F-43m GaAs with [Y_Ga] = 1.4×10²¹ cm⁻³ (6.25% of Ga sites), periodically doped with neutral impurities, r2SCAN cell parameters from before doping, excluding SOC by LAK on r2SCAN geometries (remark: not checked against measurements) => average energy of the next-to-lowest Y d-derived level within the conduction band, referenced to the valence-band maximum 4.42 eV, bottom of the second-lowest Y d level in the conduction band above the valence band edge 3.71 eV, highest energy of the second Y d-like level from the bottom in the conduction band above the top of the valence band 4.96 eV, percent occupancy of the second-lowest Y d resonant level in the conduction band 0.0 %, Y-projected weight of the second-lowest Y d level within the conduction band 33 %